Computed values

When the indium self-interstitial (In<sub>i</sub>) in indium monophosphide (InP) (net spin 1 μB at charge +2 and 0 μB at charge +1) is calculated with DD-r²SCAN + one-dimensional multiphonon theory with HSE06 coupling (remark: other routes probably dominate; such values missed their lab check badly, and real capture can be far faster), the σ<sub>n</sub> (direct multiphonon, 300 K, q = +2) is 1.1e-17 cm².
When an ordered monolayer of the phosphonic acid C18H39O3P (R-PO(OH)2 → RPO3* + H2, R = octadecyl) on bare Ru(0001) (4.54 molecules per nm², 2 per cell) is calculated with rev-vdW-DF2 (remark: not checked against measurements), the ΔE<sub>rxn</sub> per molecule (vs uncoated surface + gas, negative if favourable) is -3.42 eV, the grafting energy per unit area from the vapour onto the ungrafted surface (negative = favourable) is -15.5 eV/nm² and the WF of the uncoated surface is 5.34 eV.
When interstitial Co in zinc-blende InAs in F-43m (with the pure elements as reservoirs) is calculated with r²SCAN+rVV10 with HSE06 band edges (remark: a lower state may be missing; not checked against measurements), the defect formation energy E^f for a mid-gap Fermi level is 1.47 eV and the stable charge state q at midgap E<sub>F</sub> is 1 e.
When the reaction MoO2(acac)2(g) + 1/3 H2O(g) → Mo(s) + 19/3 CO(g) + 11/3 CH4(g) (acac: acetylacetonate) is calculated with rev-vdW-DF2 (remark: this method missed its lab check, putting depositions too far uphill), the electronic energy of reaction is 7.15 eV, the thermodynamic driving force as ΔG of reaction at 200 °C, each gas at 1 bar is 0.20 eV, the thermodynamic driving force as ΔG of reaction at 300 °C, each gas at 1 bar is -1.10 eV and the thermodynamic driving force as ΔG of reaction at 400 °C, each gas at 1 bar is -2.39 eV.
We ran HSE06-D3(BJ)//r²SCAN+rVV10 with a ωB97M-V cluster correction on the etch step (*Si)2(*SiH)Si• + SF4(g) → (*Si)2(*SiH)SiF + SF3(g) (the dangling bond taking F from SF4) on hydrogen-passivated Si(100)-2×1 surface with one hydrogen atom on each dimer atom (1.18 nm² cell) (remark: not checked against measurements; a structure isn't fully relaxed; its electronic state is in doubt) and found that its desorption energy E<sub>des</sub> of the volatile product is 0.05 eV.
When a polar orthorhombic Hf<sub>0.5</sub>Zr<sub>0.5</sub>O<sub>2</sub>(001) thin film (space group Pca2_1) with silicon-terminated CoSi<sub>2</sub>(001) top and bottom electrodes shorted together (8 cation planes thick, ordered alloy, fluorite-type CoSi2 strained to fit the film, abrupt single-domain model, polarization counted from cubic fluorite, with 1/2 O removed and 1/2 F added for each outermost cation at its top interface, polarized toward the top interface, at the interface that the polarization points away from) is calculated with r²SCAN+rVV10 (remark: not checked against measurements; the electrode is strained by up to 5.1%), the interfacial Hf–Si contact density (Hf in the film, Si in the electrode) is 11.4 per nm², the d<sub>min</sub>(Hf_film–Si_electrode) is 3.22 angstrom and the mean interfacial bond length between film Hf and electrode Si is 3.33 angstrom.
When the hydrogen–hydrogen complex (H<sub>i</sub>–H<sub>i</sub>) in zirconium(IV) silicate (ZrSiO<sub>4</sub>) in I4<sub>1</sub>/amd (charge -1, spin 1/2, about C1 symmetry, nucleus: H with 1 H at 0.74 Å and 1 Zr at 2.29 Å, part of the defect, 2.74 Å from the atom with the most spin) is calculated with DD-PBE0 on HSE06 geometries (remark: this charge is never the stable one), the isotropic ¹H HFCC a<sub>iso</sub> is 20.9 MHz, the T(¹H) (A∥ = A<sub>iso</sub> + 2T) is -3.61 MHz and the Voronoi spin population of the atom is 0.030 electrons.
We ran DD-PBE0 on HSE06 geometries on F on O's site next to N on O's site in rutile SnO2 in P42/mnm (charge +1, spin 1/2, about C2v symmetry) and found that its summed spin population Σρ(F) is 0.00 electrons, its summed spin population Σρ(N) is 0.94 electrons, its summed spin population Σρ(O) is 0.09 electrons and its summed spin population Σρ(Sn) is -0.02 electrons.
We ran HSE06 on r²SCAN geometries on an O atom (bonded to 2 In and 1 Ga; 1.96 Å from the defect) at interstitial H (charge +1; as a hydroxyl; nearest metals Ga at 2.4 Å, Ga at 2.5 Å, In at 2.7 Å, Ga at 2.9 Å and Ga at 3.0 Å) in amorphous In-Ga-Zn oxide (In:Ga:Zn = 2:3:1) (remark: such values missed their lab check; a learned potential made the glass) and found that its ¹⁷O C_Q is 4.65 MHz.
When indium atoms randomly occupying ruthenium lattice sites in ruthenium monoaluminide (RuAl) in Pm-3m (11.8 per 100 lattice sites, or 24% of the Ru sites) is calculated with LDA on PBEsol geometries, the density of states at the Fermi level is 0.32 states/(eV atom).
We ran HSE06 on the magnesium–boron complex (Mg<sub>Si</sub>–B<sub>Si</sub>) in β-trisilicon tetranitride in P6<sub>3</sub>/m (in its lowest form at each charge) (remark: not checked against measurements) and found that its Ω<sub>rel</sub> at q = 0 is 4.7 Å^3.
When Re on Si's site in alpha-quartz SiO2 in P3221 (charge +1, spin 1, about C2 symmetry, nucleus: Si with 4 O at 1.59 to 1.66 Å, 3.24 Å from the atom with the most spin, mean of 2 alike) is calculated with HSE06, the Voronoi spin population of the atom is 0.008 electrons, the PAW-sphere s spin population of the atom is 0.002 electrons, the spin-up minus spin-down p occupation in the atom's PAW sphere is 0.003 electrons and the N<sub>d</sub>↑ − N<sub>d</sub>↓ in the atom's PAW sphere is 0.003 electrons.